DFT results

[ωB97X-D3(BJ)] gaseous PF4, name: phosphorus tetrafluoride: shortest distance from the central phosphorus atom to a ligand fluorine atom = 1.553 angstrom, largest P–F separation between centre and ligand = 1.609 angstrom, minimum F-P-F angle = 95 °, maximum F–P–F valence angle = 164 °
[r2SCAN+rVV10//rev-vdW-DF2] the reaction SiI3CH2CHCH2* → SiI2CH2CHCH2* + I* on Ni-terminated δ-Ni2Si(100) (axes b < a < c) (remark: not checked against measurements): reaction energy with each species adsorbed separately = -2.55 eV
[ωB97M-V//ωB97X-D3(BJ)] CF3CH + H⁺ dissociation channel of the isolated, rearranged CF3CH2⁺ ion, parent molecule: 2,2,2-trifluoroethyl radical (remark: not checked against measurements): reaction energy for dissociation at 0 K = 9.38 eV
[r2SCAN+rVV10] dried amorphous SiO2, with strained, exposed Si and 1.4 free OH per nm², band of the rock of CH3 bonded to Si (the highest in wavenumber of 3 such; 3 modes per cell) at the reacting site after the step O-H* + SiMe3(NMe2) → O-SiMe3* + HNMe2, 1.5 nm² cell (remark: such values missed their lab check in r2SCAN+rVV10; one small patch, and a learned potential made the glass; the product may have lower forms): harmonic wave number of the lowest-energy mode in the band = 862 cm-1, highest harmonic frequency in the band = 879 cm-1
[r2SCAN+rVV10] unsupported 7-cation-layer ZrO2 (100) slab cleaved from the antipolar Pbca phase, indexed on a 10.1 × 5.3 × 5.1 Å cell, bare (remark: not checked against measurements): d_1,2 (cation layers numbered from the higher-E_vac surface) = 2.621 angstrom, d_2,3 (cation layers numbered from the higher-E_vac surface) = 2.553 angstrom, d_3,4 (cation layers numbered from the higher-E_vac surface) = 2.700 angstrom, d_4,5 (cation layers numbered from the higher-E_vac surface) = 2.329 angstrom, d_5,6 (cation layers numbered from the higher-E_vac surface) = 2.714 angstrom, d_6,7 (cation layers numbered from the higher-E_vac surface) = 2.274 angstrom
[ωB97M-V/SMD//B3LYP-D4 with 12 explicit outer waters plus a DLPNO-CCSD(T) correction found without them] the aqueous equilibrium [MoO3(H3SiO4)]⁻ + H4SiO4 ⇌ [MoO2(H3SiO4)2(OH)]⁻, ligand, in any protonation state: silicate (remark: not checked against measurements, and ωB97M-V/SMD's mean absolute error on binding constants is 1.8 log units): log K at 25 °C = -5.0
[harmonic transition-state theory on optB88-vdW//rev-vdW-DF2] MoOCl4* → MoCl4* + O* on Mo(110) precovered with 8.0 Cl/nm², 1.12 nm² cell (remark: the same calculation in rev-vdW-DF2 missed its lab check on clean surfaces' barriers; the layer rearranges into a higher form than its reference, and a lower one may exist; an adsorbed state may be short-lived; may be too fast, as any rise to the separated fragments isn't counted): log10 of the rate constant of the forward reaction in s⁻¹ at 200 °C = 8.7, log10 of the rate constant of the forward reaction in s⁻¹ at 300 °C = 9.5, log10 of the rate constant of the forward reaction in s⁻¹ at 400 °C = 10.1
[r2SCAN] wurtzite-type AlN with magnesium substituted on 16.7% and silicon on 16.7% of the cation sites, (0001) film at +3% biaxial strain, one quasi-random Al32Mg8Si8N48 cell (remark: not checked against measurements): c-axis longitudinal speed of sound under open-circuit conditions = 10.05 km s⁻¹
[LAK on r2SCAN geometries] Ga-Zn-O in the amorphous phase (Ga:Zn at. ratio 5:1), Ga atom (bonded to 4 O; 2.33 Å from the defect) at interstitial H (charge -1; as a hydroxyl; nearest metals Ga at 2.3 Å, Zn at 2.8 Å, Ga at 3.0 Å, Ga at 3.1 Å and Ga at 3.1 Å) (remark: such values missed their lab check; a learned potential made the glass; metals trap two of the electrons, and in HSE06 such forms are almost never as stable as charge +1): ⁷¹Ga QCC (C_Q) = 17.0 MHz
[PBEsol on r2SCAN geometries] Rh [Fm-3m], substitutional Ag dopant (Ag_Rh) (remark: not checked against measurements): E_sol(Ag) vs. bulk Ag = 1.10 eV
[B3LYP-D4/C-PCM] the transition state in the aqueous cleavage of the Ga-O bond of GaF2(H2O)-OGa(OH)2(H2O) (a cluster model of Ga2O3) by water, 3 further explicit waters, in pure water, hydrolysis; at this point: Ga-O breaks: interatomic distance r(Ga-O) for the bond to the departing group = 3.004 angstrom, imaginary frequency (absolute value) = 84 cm-1
[RPBE on r2SCAN geometries] Pd [Fm-3m], (111) intrinsic stacking fault: planar fault energy = 129 mJ/m²